DFT results

monoclinic HfZrO4 (Pc, #7), gallium–yttrium complex (Ga_Hf–Y_Zr), ordered alloy structure
functional: PBE0
remark: Ga_Hf–Y_Zr(-4) can rearrange into a lower defect; some electrons of Ga_Hf–Y_Zr(-4) may be the host's own; the host may rearrange around Ga_Hf–Y_Zr(-4); some electrons of Ga_Hf(-3) may be the host's own; the host may rearrange around Ga_Hf(-3)
binding energy (energy cost of separating the pair) for (Ga_Hf-Y_Zr)^4- from Ga_Hf^3- + Y_Zr^-: -0.40 eV

monoclinic HfO2 (P21/c), Sn on Hf's site next to Ta on Hf's site
functional: HSE06
remark: some electrons of Sn_Hf–Ta_Hf(-2) may be the host's own
binding energy (energy cost of separating the pair) for (Sn_Hf-Ta_Hf)^2- from Sn_Hf^2- + Ta_Hf^0: 0.17 eV